amorphous 1:3:6 indium-gallium-zinc oxide, O atom (bonded to 2 In, 1 Ga and 1 Zn at 1.95 to 2.24 Å), defect-free, quenched sample 4 by HSE06 on r2SCAN geometries (remark: such values missed their lab check; a learned potential made the glass) -> C_Q(¹⁷O) 2.49 MHz
hydroxylated α-cristobalite SiO₂(101) with 4.9 single silanols per nm², reaction Ga-O-H* + HfCl4 → Ga-O-HfCl3* + HCl (next cycle's ligand exchange; following O-H* + GaMe3 → O-GaMe2* + CH4 and then O-GaMe2* + H2O → O-GaMe(OH)* + CH4 and then O-GaMe(OH)* + H2O → O-Ga(OH)2* + CH4; the grafted Ga is bonded to one O and one OH of the surface), 1.63 nm² cell by rev-vdW-DF2//r2SCAN+rVV10 (remark: not checked against measurements) -> adsorption energy of the reactant before it reacts (negative values mean binding) -1.49 eV, reaction energy ΔE, separated reactants → separated products -0.29 eV, energy of reaction from isolated reactants to isolated products, at the best site identified -0.34 eV, product-complex energy relative to the separated reactants (products adsorbed, not yet desorbed) -0.54 eV, desorption energy of the volatile product 0.25 eV
coherent rutile TiO₂/HfO₂ multilayer with periodic (101) stacking, 1 and 1 cation planes in turn, stress-free, space group Pc by HSE06 on r2SCAN+rVV10 geometries (remark: not checked against measurements) -> calculated band gap Eg 4.10 eV
VAl₃ [I4/mmm, tetragonal], random substitution of vanadium by aluminum, D022 structure, 6.2 per 100 lattice sites, or 25% of the V sites by r2SCAN on PBEsol geometries -> density of states at the Fermi level 0.32 states/(eV atom)
Si₂₈B₆P₄O₇₅ model of BPSG with three B and two P for every 14 Si, reaction Si-O + H2 → Si-H + H-O of one molecule with one Si-O bond, at one 1.62 Å bond picked as typical, with the attacked Si bonded to 4 O, and the leaving O to 2 Si at an angle of 136° to the bond by r2SCAN+rVV10 (remark: the glass is a bond-switching model) -> calculated gamma-point energy gap of the simulation cell before exposure to the molecule 5.71 eV, calculated zone-centre energy gap of the cell before the neighbouring molecule reacts 5.76 eV, calculated transition-state band gap at Γ 5.75 eV, calculated HOMO–LUMO gap of the product cell at Γ 5.86 eV
La-for-Ga substitution at the (101̄0) 180° domain wall of wurtzite-structure GaN, the zigzag inversion boundary IDB*, charge 0, one defect per 99 Å² of wall by PBEsol on r2SCAN+rVV10 geometries (remark: not checked against measurements) -> binding energy of the defect to the domain wall, positive for attraction 0.159 eV, magnitude of ΔE between the domains on either side of the wall 0.000 eV
hexagonal La2O3 [P-3m1], interstitial H next to interstitial H, charge -1, spin 1/2, about C2 symmetry, nucleus: La with 7 O at 2.35 to 2.74 Å, 4.8 Å from the atom with the most spin, mean of 2 alike by DD-PBE0 on HSE06 geometries (remark: this charge is never the stable one; the isotropic part lacks core polarization) -> isotropic hyperfine constant a_iso of ¹³⁹La 22.2 MHz, anisotropic ¹³⁹La hyperfine coupling constant b (A∥ = a + 2b) 3.56 MHz
pristine monoclinic ZrO₂(1̄11), etch step SF6(g) → F (on 1 Zr) + F (on 2 Zr) + SF4 (on 1 Zr), where the SF4 is held only through its F, with no bond from its S to the surface (SF6 breaking its S-F bond), 1.33 nm² cell by rev-vdW-DF2//r2SCAN+rVV10 (remark: not checked against measurements; the path was followed in a higher electronic state) -> ΔE from the separated reactants to the product -0.21 eV
w-Al₀.₈₃Sc₀.₁₇N:Lu with Lu at 8.33% of cation sites, stress-free, one quasi-random Al36Sc8Lu4N48 cell by HSE06 -> basal-plane static dielectric constant at fixed strain 8.88, c-axis static dielectric constant, strain-clamped 11.76
gas-phase reaction Ru(dmae)2 → Ru(dmae) + dmae, dmae: 2-dimethylaminoethoxo by r2SCAN-D4//PBE0-D3(BJ) (remark: not checked against measurements; a ground state's spin is unsure) -> BDE_298 472.4 kJ/mol
amorphous InGaZnO₄ (a-InGaZnO₄), O atom (neighbours Ga at 1.87 Å (which has 4 O), Ga at 1.92 Å (4 O), In at 2.11 Å (5 O); 2.56 Å from the defect) at an O vacancy (charge +2; the missing O was bonded to 2 In and 2 Ga; nearest metals Ga at 2.2 Å, In at 2.3 Å, Ga at 2.3 Å, In at 2.7 Å and Zn at 3.0 Å) by LAK on r2SCAN geometries (remark: such values missed their lab check; a learned potential made the glass; includes a lasting rearrangement of the glass) -> C_Q(¹⁷O) 6.18 MHz, electric field gradient asymmetry parameter 0.33
dissociation of H from adsorbed SiH₃OC(CH₃)(CHC(CH₃)(O)), leaving SiH₂OC(CH₃)(CHC(CH₃)(O))* with H* also adsorbed, at Ru(0001) by harmonic transition-state theory on RPBE//rev-vdW-DF2 (remark: it probably has a faster way to split; no saddle, as the path falls straight to the products; a reactant or product has no intact minimum) -> log10 kb (s⁻¹ per site, unit coverages) at 300 °C 13.1
transfer of one oxygen atom from adsorbed NiO(acac) to the Ni(111) surface to leave adsorbed Ni(acac), acac: acetylacetonate by harmonic transition-state theory on optB88-vdW//rev-vdW-DF2 (remark: the same calculation in rev-vdW-DF2 missed its lab check on barriers) -> log10(k1/s⁻¹), forward step, T = 200 °C 10.0, log10(k1/s⁻¹), forward step, T = 300 °C 10.5, log10(k1/s⁻¹), forward step, T = 400 °C 10.9, log10 kb (s⁻¹ per site, unit coverages) at 300 °C 10.5
the gas-phase dissociative ionization e⁻ + Ni(CO)(N2) → Ni(CO)⁺ + N2 + 2 e⁻ by CCSD(T)//ωB97X-D3(BJ) (remark: not checked against measurements; some of this molecule's thresholds have a large triples correction) -> thermochemical threshold at 0 K 8.97 eV
B2 AlRu, Ni_Ru by r²SCAN (remark: not checked against measurements) -> elastic dipole P, with Pij = P δij (positive for expansion of the host) -3.7 eV
ZnCl₂ adsorbed on the Cu(111) surface by RPBE//rev-vdW-DF2 (remark: the same calculation in rev-vdW-DF2 missed its lab check on binding energies; some starts fell apart, so it may be short-lived) -> harmonic ΔG_ads at 200 °C, 10 Pa 0.87 eV, harmonic ΔG_ads at 300 °C, 10 Pa 1.09 eV, harmonic ΔG_ads at 400 °C, 10 Pa 1.31 eV